First-principles data

We ran DFT (PBEsol) on LiNi [#187] and found that its G-modulus is 41 GPa and its Young's modulus is 109 GPa.
When Gd<sub>3</sub>YHf<sub>3</sub>O<sub>11</sub> [#1] is calculated with r2SCAN meta-GGA, the G-modulus is 69 GPa and the Young's modulus is 180 GPa.
When MoC [#109] is calculated with r2SCAN meta-GGA, the G-modulus is 258.8 GPa and the Young's modulus is 629 GPa.
We ran r2SCAN meta-GGA on MnFe<sub>6</sub>Si [#65] and found that its G-modulus is 69 GPa and its Young's modulus is 181 GPa.
When Sc<sub>2</sub>RhIr<sub>11</sub>Sn<sub>2</sub>B<sub>2</sub> [#8] is calculated with r2SCAN meta-GGA, the G-modulus is 129 GPa and the Young's modulus is 334 GPa.
We ran r²SCAN+U on MoO<sub>3</sub> [#204] (ISPIN = 1) and found that its G-modulus is 84.7 GPa and its Young's modulus is 165 GPa.
We ran r2SCAN meta-GGA on Fe<sub>8</sub>NiPt<sub>7</sub> [#123] and found that its G-modulus is 87 GPa and its Young's modulus is 230 GPa.
When FePd<sub>2</sub>Cu [#123] is calculated with r2SCAN meta-GGA, the G-modulus is 64 GPa and the Young's modulus is 170 GPa.
We ran r²SCAN+rVV10 on BiCu<sub>2</sub>O<sub>2</sub>(PO<sub>4</sub>) [#62] and found that its G-modulus is 49 GPa and its Young's modulus is 130 GPa.
We ran r²SCAN+U+rVV10 on rhombohedral BiFeO<sub>3</sub> [#161] and found that its G-modulus is 50 GPa and its Young's modulus is 132 GPa.
We ran r2SCAN meta-GGA on Ba2Sb2O5 [Pnma] and found that its G-modulus is 20 GPa and its Young's modulus is 52 GPa.
When Cu<sub>3</sub>AsTe<sub>4</sub> [#121] is calculated with r²SCAN+rVV10, the G-modulus is 22 GPa and the Young's modulus is 59 GPa.
When V<sub>3</sub>Si<sub>4</sub>O<sub>10</sub>F<sub>2</sub> [#12] is calculated with r²SCAN+rVV10, the G-modulus is 26 GPa and the Young's modulus is 67 GPa.
When Y2SnSe4 [C2/m] is calculated with r²SCAN+rVV10, the G-modulus is 27 GPa and the Young's modulus is 66 GPa.
When LiPdH3 [Pm-3m] is calculated with r2SCAN meta-GGA, the G-modulus is 41 GPa and the Young's modulus is 108 GPa.
We ran r2SCAN meta-GGA on LaMn<sub>3</sub>Au<sub>2</sub> [#191] and found that its G-modulus is 36 GPa and its Young's modulus is 96 GPa.
When LiMgZnAlTe4 [I-4] is calculated with r²SCAN+rVV10, the G-modulus is 16 GPa and the Young's modulus is 43 GPa.
When B20 RhSi [#198] is calculated with r2SCAN meta-GGA, the G-modulus is 95 GPa and the Young's modulus is 253 GPa.
We ran r2SCAN meta-GGA on Ta2W2C3 [R-3m] and found that its G-modulus is 172.3 GPa and its Young's modulus is 439 GPa.
We ran r2SCAN meta-GGA on Cr<sub>2</sub>ReC [#166] and found that its G-modulus is 139 GPa and its Young's modulus is 357 GPa.
When BaSr<sub>7</sub>Ti<sub>4</sub>Tc<sub>4</sub>O<sub>24</sub> [#47] is calculated with r2SCAN meta-GGA, the G-modulus is 108 GPa and the Young's modulus is 273 GPa.
We ran r2SCAN meta-GGA on Sr<sub>4</sub>Ti<sub>4</sub>O<sub>11</sub> [#38] and found that its G-modulus is 92 GPa and its Young's modulus is 232 GPa.
We ran r²SCAN+rVV10 on CaMg<sub>4</sub>Te<sub>5</sub> [#139] and found that its G-modulus is 32 GPa and its Young's modulus is 79 GPa.
When Zr<sub>2</sub>Co<sub>2</sub>NiCuIn<sub>2</sub> [#115] is calculated with r2SCAN meta-GGA, the G-modulus is 73 GPa and the Young's modulus is 187 GPa.